Calculated properties

| Crystal | Symmetry | Method | Result |
|---|---|---|---|
| SrCaO2 | I41/amd | r²SCAN | F_vib including zero-point energy at 50 K 47 meV/atom; F_vib including zero-point energy at 100 K 45 meV/atom; F_vib including zero-point energy at 200 K 34 meV/atom; F_vib including zero-point energy at 298 K 13 meV/atom; F_vib including zero-point energy at 600 K -91 meV/atom; F_vib including zero-point energy at 1000 K -286 meV/atom |
| triclinic Ca2Co2B2P4O16(OH)2·4H2O | P-1 | r²SCAN+U | ΔHf -2.10 eV/atom |